- amorphous GaZnO_x (Ga/Zn = 5/1), Ga atom (bonded to 4 O; 3.06 Å from the defect) at interstitial H (charge -1; as H on metal; nearest metals Ga at 1.5 Å, Ga at 2.4 Å, Ga at 2.6 Å, Ga at 3.0 Å and Ga at 3.1 Å): r2SCAN (remark: not checked against measurements; a learned potential made the glass; usually not the lowest form at this charge; without the cell's charged background, about 0.2 eV higher per unit of positive charge; with the core hole its sign may differ) initial-state Ga 1s binding-energy shift (relative to its element's mean in the defect-free film) -0.29 eV, initial-state Ga 1s binding-energy shift (relative to the same atom without the defect) -0.04 eV